Simulation summary

HSE12 run on VSe2H (R3m, no. 160) finished: calculated energy band gap = 1.55 eV
r²SCAN+D3(BJ) run on AgInSe2O8 (C2/m, no. 12), N dopant on an O site (site 2 of 3), 1 out of 32 finished: total spin magnetic moment of the cell = 1 μB, largest on-site spin moment = 0.456 μB
hybrid DFT (HSE06) run on HfZr3Co4Ni4Zn4 (P-43m, no. 215) finished: calculated energy band gap = 0.00 eV
r²SCAN+D3(BJ) run on SrAgBi (F-43m, no. 216), (110) facet, 10.0 Å thick film finished: calculated energy band gap = 0.46 eV